The vacancy-aluminum pair (VO–AlY) in C-type yttrium sesquioxide (charge -1, spin 1/2, on the Y site with 6 O at a mean 2.28 Å, about C1 symmetry, nucleus: Y with 5 O at 2.15 to 2.37 Å, 3.62 Å from the atom with the most spin) was studied in DFT-HSE06 (remark: hardly checked against measurements for such a metal; the orbital term is left out, and may be large; the isotropic part lacks core polarization), where its isotropic hyperfine constant a of yttrium-89 equals -26.1 MHz and its ⁸⁹Y uniaxial hyperfine constant (A∥ − a_iso)/2 equals -2.98 MHz.